Calculated properties

Cu2ZnCdGa2S6 (space group P1) by DD-RSH-CAM -> computed minimum direct energy gap 2.242 eV